clean Ge(100)-p(2×2) with buckled dimers, Hf atom (bonded to 4 N, and to 2 Ge of the surface) of intact adsorbed Hf(NMe2)4, coverage 0.78 per nm² | r²SCAN on r²SCAN+rVV10 geometries (remark: less sure, as electrons probably drifted into a level that the hole pulls down) | Bader charge of Hf (with the core hole, counting its charge) 2.13 e | adsorbate's gain of Bader electrons with the core hole (which overstates the charge transfer) 0.56
hydroxylated monoclinic HfO2(001), with 7.6 bridging OH per nm², surface Hf atom (bonded to 6 O, and to Br of the adsorbate; 1.1 Å below the adsorbate-free surface's top heavy atom) beside reacted HBr (split into Br (on Hf) and H (on O)), coverage 0.95 per nm² | r²SCAN on r²SCAN+rVV10 geometries (remark: other products may be lower) | Bader charge of Hf (ground state) 2.64 e | Bader charge of Hf (with the core hole, counting its charge) 2.75 e